1. orthorhombic BN (boron nitride) [Fmm2]: r²SCAN (remark: doubtful: it includes the strain energy of another functional's geometry) total-energy difference E − E_P63/mmc -0.27 meV atom⁻¹
2. tetragonal CuSe (copper monoselenide) [P4/nmm]: revPBE (remark: doubtful: it includes the strain energy of another functional's geometry) total-energy difference E − E_P63/mmc 68.62 meV atom⁻¹
3. trigonal ZnS (zinc(II) sulfide) [P3m1]: LDA (remark: doubtful: it includes the strain energy of another functional's geometry) total-energy difference E − E_P63/mmc 69.73 meV atom⁻¹
4. cubic strontium titanium oxide [Pm3̄m]: PBE total-energy difference E − E_P63/mmc -37.51 meV atom⁻¹
5. rhombohedral Ag (elemental silver) [R3̄m]: PET-MAD-S 1.6 (machine-learned potential) total-energy difference E − E_P63/mmc 1.50 meV atom⁻¹
6. γ-CuBr [F-43m], started as I-4m2: LDA total-energy difference E − E_P63/mmc -52.53 meV atom⁻¹
7. rhombohedral C (carbon) [R3̄m], started as R-3m (form 2): LDA total-energy difference E − E_P63/mmc 5.64 meV atom⁻¹
8. MnZn3 [R-3m]: PBEsol (remark: not the ground state; doubtful: it includes the strain energy of another functional's geometry) total-energy difference E − E_P63/mmc 107.8 meV atom⁻¹